Computed values

r2SCAN predicts that CaRuO4 (#60) (remark: without LO-TO splitting) has a highest Γ-point phonon frequency of 829 cm^-1.